{"compound": "hcp Zr", "expt.": "Debye temperature = 288 K (hexagonal)", "method": "CHGNet 0.3.0 (machine-learned potential)", "elastic Debye temperature [K]": 142.0}
{"compound": "trigonal PtSeTe", "space_group": "P3m1, no. 156", "method": "optB88-vdW", "elastic Debye temperature [K]": 184.2}
{"compound": "zinc-blende CdTe", "space_group": "F-43m", "expt.": "Debye temperature = 158 K", "method": "DFT (PBE)", "elastic Debye temperature [K]": 156.4}
{"compound": "tetragonal Ba₂ZrSnO₆", "space_group": "P4/mmm, no. 123", "method": "DFT (PBE)", "elastic Debye temperature [K]": 499.4}
{"compound": "orthorhombic HfZr₃O₈", "space_group": "C222, no. 21", "method": "DFT (PBEsol)", "elastic Debye temperature [K]": 369.7}
{"compound": "monoclinic Sc₃AlN₄", "space_group": "Pm, no. 6", "system": "constrained to the In₃AlN₄ lattice", "method": "r2SCAN meta-GGA", "elastic Debye temperature [K]": 598.5}
{"compound": "trigonal GeC", "space_group": "P3m1, no. 156", "method": "r2SCAN meta-GGA", "elastic Debye temperature [K]": 753.5}
{"compound": "bcc Fe", "space_group": "Im3̄m, no. 229", "expt.": "Debye temperature = 470 K (α)", "method": "DFT (PBE)", "elastic Debye temperature [K]": 482.4}
{"compound": "tetragonal CaMgBiF", "space_group": "P4/nmm, no. 129", "method": "DFT (PBEsol)", "elastic Debye temperature [K]": 238.3}
{"compound": "trigonal Pb₂CdSe₃", "space_group": "P3̄m1, no. 164", "method": "DFT (PBE)", "elastic Debye temperature [K]": 178.9}
{"compound": "monoclinic Ge₇Si₅", "space_group": "Cm, no. 8", "method": "PET-OMat-S (machine-learned potential)", "elastic Debye temperature [K]": 415.5}
{"compound": "Zn", "space_group": "Fmmm", "expt.": "Zn (P63/mmc): Debye temperature = 305 K (from elastic constants, from sound speed)", "method": "optB88-vdW", "elastic Debye temperature [K]": 201.6}
{"compound": "AlB2-type MgB₂", "expt.": "Debye temperature = 750 K (calorimetric, from zero-field background analysis, specific heat)", "method": "DFT (PBE)", "elastic Debye temperature [K]": 1037}
{"compound": "tetragonal SrCaTe₂", "space_group": "P4/mmm, no. 123", "method": "rVV10", "elastic Debye temperature [K]": 226.4}
{"compound": "BAlAsN", "space_group": "P3m1", "method": "DFT-LDA", "elastic Debye temperature [K]": 716.0}
{"compound": "WO3", "space_group": "Pm-3m", "expt.": "WO3 (phase not stated): Debye temperature = 380 K (1 to 55 K, calorimetric, heat capacity)", "method": "PET-MAD-S 1.6 (machine-learned potential)", "elastic Debye temperature [K]": 568.0}
{"compound": "rhombohedral SrCaS₂", "space_group": "R3̄m, no. 166", "method": "DFT (PBE)", "elastic Debye temperature [K]": 376.5}
{"compound": "rhombohedral Cd₂STe", "space_group": "R3̄m, no. 166", "method": "DFT-LDA", "elastic Debye temperature [K]": 239.4}
{"compound": "HgPbTe2", "space_group": "P4/mmm", "method": "vdW-DF2", "elastic Debye temperature [K]": 132.2}
{"compound": "rock-salt GeSe", "space_group": "Fm3̄m, no. 225", "method": "DFT-LDA", "elastic Debye temperature [K]": 357.2}
{"compound": "orthorhombic ScCuOS", "space_group": "Pmm2, no. 25", "method": "DFT (PBE)", "elastic Debye temperature [K]": 444.5}
{"compound": "trigonal Mg₄S₃Te", "space_group": "P3m1, no. 156", "method": "DFT (PBEsol)", "elastic Debye temperature [K]": 276.1}
{"compound": "monoclinic InGa₄AlN₆", "space_group": "Cm, no. 8", "method": "MACE-MPA-0 (machine-learned potential)", "elastic Debye temperature [K]": 580.4}
{"compound": "AlN", "expt.": "Debye temperature = 950 K (hexagonal, from elastic constants, from polycrystalline elastic constants)", "method": "DFT (PBE)", "elastic Debye temperature [K]": 924.8}